r²SCAN gives ZrGaSn2 (I4/mmm, #139) an E_f of -0.20 eV/atom.

In experiments on MnAu (phase not stated), the ordered moment is 4.6 μB (for Mn, neutron diffraction). r2SCAN+rVV10 gives MnAu (Pm-3m) (remark: doubtful: the cell's symmetry or starting geometry may have kept it from a lower structure) a near-Fermi-level density of states (DOS, window half-width ≈ 0.4 eV) of 0.425 states/eV per atom, a maximum local spin moment of 4.285 Bohr magnetons and an orbital moment m_orb of the most strongly magnetic element of -0.016 Bohr magnetons.

MVS gives CTe2 (Pnma, #62) a CBM effective mass of 0.83 m₀.

MACE-MPA-0 (machine-learned potential) predicts that ordered In0.75Ga0.25P0.75As0.25 (P3m1, #156) has an E_f of -0.25 eV/atom.

r2SCAN+rVV10 predicts that PbC2O4 (C2/c, #15) (biaxial ε∥ = +0.8%, (010) plane) has a longest center-to-vertex distance in the O coordination polyhedron of 1.268 Å and a strain perpendicular to the (010) plane of -1.048 %.

DD-PBE0 predicts that C8H26Al2N4 (P-1, #2) has a computed Eg of 6.90 eV.

r2SCAN+rVV10 predicts that Mn3Cr5Fe3Si5 (R3m, #160) (biaxial ε∥ = -3%, (0001) plane) has a DOS spin polarization near EF of -34.40 % and a maximum local spin moment of 1.711 Bohr magnetons.

GGA-PBEsol gives Cr2AuSe4 (Fd-3m, #227) (remark: without LO-TO splitting) a highest Γ-point phonon frequency of 280 cm-1.